formula & symmetry & case & theory & valence band maximum below the vacuum level [eV] \\
\hline
Cs2Rb2OAt2 & I4/mmm & (100) surface, 5.7 Å film & DFT-LDA & 3.25 \\
tetragonal SrHN & I4mm & (110)-oriented surface, film 13.2 angstroms in thickness & HLE17 & 3.20 \\